The reaction BuSH → SBu* + H* (by S-H scission, opening one of the surface's Si-O bonds; BuSH = butanethiol) on amorphous SiO2 slab terminated by 4.1 F per nm² (1.45 nm² supercell, gas pressure 10 Pa) was studied in transition-state theory on rev-vdW-DF2//r2SCAN+rVV10 (remark: this method missed its lab check on sticking probabilities; an unconfirmed saddle; one patch of a glass that a learned potential made; the slab has a lower form; with estimated vibrations), where its Arrhenius activation energy at 250 °C, relative to the adsorbed state equals 1.55 eV, its log k (base 10, k in s⁻¹) for the surface reaction from the adsorbed state at 250 °C equals -2.5, its log10 of the backward rate constant (s⁻¹) at 250 °C equals 2.0 and its log10(r_fwd / s⁻¹) per site at 250 °C, reverse reaction neglected equals -10.8.